First-principles data

clean (100) surface of Si0.5Ge0.5 with a p(2×2) arrangement of buckled dimers, one impact of a neutral 50 eV Ar atom, incident at 55° from the normal, on a line that passes 1.65 Å from Ge at the top and 1.99 Å from Ge 1.5 Å below the top, slab at 0 K; r²SCAN molecular dynamics (remark: not checked against measurements; one trajectory, not a mean); final translational energy E_f of scattered Ar 34.95 eV; kinetic energy of reflected argon normalised to its impact energy (E/E0) 69.9 %; polar exit angle θf of scattered Ar, measured from the normal 61 deg; scattering angle of reflected Ar relative to the incident direction 65 deg